{"formula": "ordered NaGa0.5Al0.5Sn2 (010) surface", "sg": "P2_1, no. 4", "xc": "r²SCAN", "remark": "may be polar", "γ_surf [J/m²]": 0.64}